Calculated properties

Within hybrid DFT (HSE06), trigonal ZnCd3S2Te2 (space group No. 156) is found to have a lattice constant a of 4.323 Å, a lattice constant c of 14.17 Å, a density of 5.226 g/cm³, a mean distance to the nearest neighbour of 2.551 Å, a shortest distance from Te to its first shell of neighbours of 2.661 Å and a longest distance from Te to its first shell of neighbours of 2.842 Å.
Within DFT (r2SCAN), orthorhombic zinc metagermanate (space group No. 38) is found to have a lattice constant a of 3.012 Å, a lattice constant b of 5.580 Å, a lattice constant c of 8.490 Å, a density of 4.329 g/cm³, a mean distance to the nearest neighbour of 1.801 Å and a shortest distance from Zn to its first shell of neighbours of 2.013 Å.
Within DFT (r2SCAN), NiAu3 (space group P4/mmm) is found to have a lattice constant a of 2.925 Å, a lattice constant c of 7.354 Å, a density of 17.15 g/cm³, a mean distance to the nearest neighbour of 2.700 Å, a shortest distance from Au to its first shell of neighbours of 2.629 Å and a longest distance from Au to its first shell of neighbours of 2.925 Å.
Cs2FBr (space group R-3m) was studied in hybrid DFT (HSE06), where its lattice constant a equals 4.664 Å, its lattice constant c equals 23.71 Å, its density equals 4.069 g/cm³ and its mean distance to the nearest neighbour equals 3.244 Å.
Within DFT (r2SCAN), tetragonal Li2ClBr (space group No. 115) (at 2 GPa) is found to have a lattice constant a of 3.922 Å, a lattice constant c of 5.472 Å, a density of 2.549 g/cm³, a mean distance to the nearest neighbour of 2.362 Å, a shortest distance from Br to its first shell of neighbours of 2.454 Å and a longest distance from Br to its first shell of neighbours of 2.454 Å.
When unstrained AgGaTe2 (chalcopyrite, I-42d) is measured, a = 6.301, c = 11.96 Å (298 K) and the density is 6.08 g/cm³ (298 K). AgGaTe2 (space group I-42d) (-0.75% uniaxial strain along [110]) was studied in hybrid DFT (HSE06), where its lattice constant a equals 6.355 Å, its lattice constant c equals 12.20 Å, its density equals 5.833 g/cm³, its mean distance to the nearest neighbour equals 2.678 Å, its shortest distance from Te to its first shell of neighbours equals 2.640 Å and its longest distance from Te to its first shell of neighbours equals 2.797 Å.
Within DFT (r2SCAN), CaPtMnSi2 (space group I-4m2) is found to have a lattice constant a of 4.104 Å, a lattice constant c of 10.24 Å, a density of 6.670 g/cm³ and a mean distance to the nearest neighbour of 2.576 Å.
Within r2SCAN+D3(BJ), WSSe (space group R3m) (at 2 GPa) is found to have a lattice constant a of 3.218 Å, a lattice constant c of 18.50 Å, a density of 8.852 g/cm³, a mean distance to the nearest neighbour of 2.443 Å, a shortest distance from Se to its first shell of neighbours of 2.519 Å and a longest distance from Se to its first shell of neighbours of 2.519 Å.
monoclinic W4Zn3CdO16 (space group No. 3) (+1% biaxial strain in the (100) plane) was studied in DFT (r2SCAN), where its lattice constant a equals 6.759 Å, its lattice constant b equals 5.841 Å, its lattice constant c equals 6.995 Å, its density equals 7.823 g/cm³, its mean distance to the nearest neighbour equals 1.877 Å and its shortest distance from O to its first shell of neighbours equals 1.783 Å.
Measurements on YAlO3 (orthorhombic perovskite, Pnma) find a density of 5.35 g/cm³. Within DFT (r2SCAN), trigonal yttrium orthoaluminate (space group No. 156) is found to have a lattice constant a of 3.306 Å, a lattice constant c of 6.443 Å, a density of 4.462 g/cm³, a mean distance to the nearest neighbour of 1.952 Å, a shortest distance from Al to its first shell of neighbours of 1.757 Å and a longest distance from Al to its first shell of neighbours of 1.926 Å.
rhombohedral In2ScYN4 (space group No. 166) was studied in DFT-PBEsol, where its lattice constant a equals 3.327 Å, its lattice constant c equals 31.51 Å, its density equals 6.919 g/cm³, its mean distance to the nearest neighbour equals 2.315 Å, its shortest distance from Sc to its first shell of neighbours equals 2.269 Å and its longest distance from Sc to its first shell of neighbours equals 2.269 Å.
orthorhombic AlNiCoTi (space group No. 47) was studied in DFT (r2SCAN), where its lattice constant a equals 2.847 Å, its lattice constant b equals 4.092 Å, its lattice constant c equals 4.221 Å, its density equals 6.500 g/cm³ and its mean distance to the nearest neighbour equals 2.493 Å.